Computed values

1. InBP$_2$ (space group No. 115): PBE (remark: doubtful: the cell and its end members may not have kept one structure) ΔH$_{mix}$ relative to InP (F-43m) and BP (F-43m) 388.7 meV per atom